At the HSEsol level, Zr2NbSi2(100) [P4/mbm] (10.3 Å thick) shows a density of states within about 0.2 eV of the Fermi energy of 0.578 states/eV per atom.
According to r²SCAN, NbWMo2(100) [Immm] (7.9 Å thick) has a density of states within about 0.2 eV of the Fermi energy of 0.877 states/eV per atom.
At the GGA-PBEsol level, the (10-10) surface of Mo2CrRuN4 [P-3m1] (12.2 Å film) (remark: doubtful) shows a density of states within about 0.2 eV of the Fermi energy of 0.680 states/eV per atom, a DOS spin polarization near EF of 3.45 % and a maximum local spin moment of 1.414 Bohr magnetons.
According to HSE, Ca8Ga2Si(110) [C2/m] (9.9 Å thick) has a density of states within about 0.2 eV of the Fermi energy of 0.391 states/eV per atom.
According to r²SCAN+SOC, CaPtZn3(110) [Cmcm] (20.5 Å thick) has a density of states within about 0.2 eV of the Fermi energy of 0.377 states/eV per atom.
According to r²SCAN+SOC, Pt3AuZn4 [P4/mmm] has a density of states within about 0.2 eV of the Fermi energy of 0.239 states/eV per atom.
At the r²SCAN level, a (0001) thin film of Sc4Ir2Si (≈15-Å-thick layer, indices in the ordered crystal's lattice basis) shows a density of states within about 0.2 eV of the Fermi energy of 0.500 states/eV per atom.
According to r²SCAN, Pt2NiCu3(100) [C2/m] (3.9 Å thick) has a density of states within about 0.2 eV of the Fermi energy of 0.896 states/eV per atom.
At the GGA-PBEsol level, the (101) surface of Ba2CaCu2ZnO6 [P4/mmm] (3.7 Å film) shows a density of states within about 0.2 eV of the Fermi energy of 0.504 states/eV per atom.
At the GGA-PBEsol level, PdIn2(111) [Fm-3m] (7.3 Å thick) (remark: doubtful) shows a density of states within about 0.2 eV of the Fermi energy of 0.470 states/eV per atom.
According to r²SCAN+SOC, Ti2Ga(001) [Cmcm] (6.8 Å thick) has a density of states within about 0.2 eV of the Fermi energy of 1.375 states/eV per atom.
According to r²SCAN, CaIr2B2(010) [Fddd] (6.9 Å thick) has a density of states within about 0.2 eV of the Fermi energy of 0.378 states/eV per atom.
At the r²SCAN level, NiCuAl [Cmcm] shows a density of states within about 0.2 eV of the Fermi energy of 0.280 states/eV per atom.
According to HSE, ZrBi(101) [P4/nmm] (13.4 Å thick) has a density of states within about 0.2 eV of the Fermi energy of 0.500 states/eV per atom.
At the WC level, a (101) thin film of Ag2In (~8 Å slab cut parallel to {610} of the cubic parent structure, with Sn occupying the outermost In sites) (remark: doubtful) shows a density of states within about 0.2 eV of the Fermi energy of 0.364 states/eV per atom.
At the HSE level, the (010) surface of NbWPd2Si2 [P21/m] (5.5 Å film) shows a density of states within about 0.2 eV of the Fermi energy of 0.445 states/eV per atom.
At the HSE level, Au2Ag(001) [I4/mmm] (18.4 Å thick) shows a density of states within about 0.2 eV of the Fermi energy of 0.204 states/eV per atom.
According to DFT-LDA, CrPt5(110) [P4/mmm] (3.8 Å thick) has a density of states within about 0.2 eV of the Fermi energy of 1.538 states/eV per atom, a DOS spin polarization near EF of 8.16 % and a maximum local spin moment of 0.598 Bohr magnetons.
According to GGA-PBEsol, the (001) surface of TiTa6W5 [Immm] (6.8 Å film) has a density of states within about 0.2 eV of the Fermi energy of 1.048 states/eV per atom.
At the WC level, BaPtPdIn2(100) [P4/nmm] (9.5 Å thick) (remark: doubtful: the cells may differ in a second way, such as a distortion that only some of them made, so their differences needn't come from the stated change) shows a density of states within about 0.2 eV of the Fermi energy of 0.533 states/eV per atom.
According to HSE, a (001) thin film of TaMo (film thickness ~11 Å, {110}-oriented with respect to the parent cubic axes) has a density of states within about 0.2 eV of the Fermi energy of 0.634 states/eV per atom.
At the r²SCAN+rVV10 level, MnNiCu2(100) [I-4m2] (5.4 Å thick) (remark: doubtful) shows a density of states within about 0.2 eV of the Fermi energy of 0.476 states/eV per atom and a DOS spin polarization near EF of -15.30 %.
At the GGA-PBEsol level, KAgF5 [C2/m] shows a density of states within about 0.2 eV of the Fermi energy of 0.075 states/eV per atom, a polycrystalline shear modulus in the Voigt-Reuss-Hill approximation of 12.33 GPa, a polycrystalline Young's modulus (Hill) of 30.15 GPa, a polycrystalline Poisson's ratio ν (Hill average) of 0.222, a longitudinal wave velocity of the polycrystalline aggregate of 3.048 km s⁻¹ and a polycrystalline transverse sound velocity of 1.821 km s⁻¹.
According to GGA-PBEsol, Hf2NbAg(110) [P4/mmm] (9.5 Å thick) has a density of states within about 0.2 eV of the Fermi energy of 1.116 states/eV per atom.
According to r²SCAN-L, the (100) surface of La2Rh2Pd [P4/mbm] (11.0 Å film) has a density of states within about 0.2 eV of the Fermi energy of 0.402 states/eV per atom.
At the HSE level, a (10-10) thin film of PtAg5 (thickness ≈ 13 Å, indexed as {11-20} in the underlying hexagonal cell) shows a density of states within about 0.2 eV of the Fermi energy of 0.227 states/eV per atom.
According to r²SCAN, Hf2CoSi2 [C2/m] has a density of states within about 0.2 eV of the Fermi energy of 0.604 states/eV per atom.
At the DFT-LDA level, Pd8In(110) [I4/mmm] (11.8 Å thick) shows a density of states within about 0.2 eV of the Fermi energy of 1.301 states/eV per atom.
According to r²SCAN+rVV10, ScNiAlN(100) [P4/nmm] (9.9 Å thick) has a density of states within about 0.2 eV of the Fermi energy of 0.489 states/eV per atom.
According to r²SCAN, Zr2NbAu(110) [P4/mmm] (7.3 Å thick) has a density of states within about 0.2 eV of the Fermi energy of 1.244 states/eV per atom.
According to r²SCAN, a (100) thin film of AgCu7 (thickness ≈ 7 Å) has a density of states within about 0.2 eV of the Fermi energy of 0.315 states/eV per atom.
According to HSE, Y6AlTe2 [P-62m] has a density of states within about 0.2 eV of the Fermi energy of 1.025 states/eV per atom.